{"compound": "surface reaction SiH3N(CH3)2* → N(CH3)2* + SiH3* over Si-terminated C54-phase TiSi2(111) pre-covered by 1.7 adsorbed C6H6 per square nanometre", "system": "1.82 nm² cell", "method": "harmonic transition-state theory on RPBE//rev-vdW-DF2", "remark": "the barrier may be too high, as the path starts above the reactants' lowest state; any barrier to entering the layer is left out; may be too fast, as any rise to the separated fragments isn't counted", "log10 of the probability of reaction per impinging gas molecule at 300 °C, provided the layer does not block it": -8.7}